First-principles data

PBEsol on HSE06 geometries predicts that interstitial H (charge +1; 2.0 Å into the 4H-SiC from the interface at the Si face (0001) of 4H-SiC; nearest its centre are H at 0.0 Å, C at 1.1 Å and Si at 1.8 Å) in a stack of nitrided 4H-SiC/SiO$_2$ stack with (0001) and (000-1) interfaces (remark: atoms' shifts narrowly missed their lab check; one small model of the interface) has a defect-induced C 1s BE shift in the initial-state approximation (one atom, 1.1 Å from the defect center) of 0.65 eV, a defect-induced Si 2p BE shift in the initial-state approximation (one atom, 1.8 Å from the defect center) of 1.08 eV, a defect-induced Si 2p BE shift in the initial-state approximation (one atom, 2.2 Å from the defect center) of 0.41 eV, a defect-induced Si 2p BE shift in the initial-state approximation (one atom, 2.3 Å from the defect center) of 0.33 eV, a defect-induced Si 2p BE shift in the initial-state approximation (one atom, 2.5 Å from the defect center) of 0.34 eV and a defect-induced C 1s core-level binding energy shift (initial-state approximation, mean of 2 atoms at 2.6 Å from the defect centre) of 0.69 eV.